First-principles data

## reaction of Ta(CH3)3Cl2 with N2H4 to form Ta(NH2NH)(CH3)3Cl and HCl in the gas phase
ωB97X-D3(BJ) results
molar entropy of the transition structure for elementary step 2 of 2 on the singlet PES relative to the separated reactants (298 K, 1 bar): -175.5 J/(mol K)
zero-point energy contribution to the transition-state enthalpy relative to the separated reactants (singlet pathway, step 2 of 2): -5.4 kJ mol⁻¹

## the gas-phase ligand exchange Co(acac)2 + AlH(CH3)2 → CoH(acac) + Al(acac)(CH3)2, acac: acetylacetonate
ωB97X-D3(BJ) results
transition-state entropy at 298 K and 1 bar (relative to the separated reactants, quartet path, step 1 of 2): -185.4 J/(mol K)
zero-point contribution to the transition-state enthalpy (relative to the separated reactants, quartet path, step 1 of 2): 6.9 kJ/mol

## reaction of gaseous Mo(CH2CHCH2)Cp(CO)2 with BCl3 to give MoCpCl(CO)2 and BCl2CH2CHCH2
ωB97X-D3(BJ) results
molar entropy of the transition structure for elementary step 2 of 2 on the singlet PES relative to the separated reactants (298 K, 1 bar): -166.9 J/(mol K)
zero-point energy contribution to the transition-state enthalpy relative to the separated reactants (singlet pathway, step 2 of 2): 2.4 kJ mol⁻¹